Compound	Functional	d_min(Mo-Mo) [Å]
Σ5 (310)[001] symmetric tilt grain boundary in bcc Mo	r2SCAN	2.53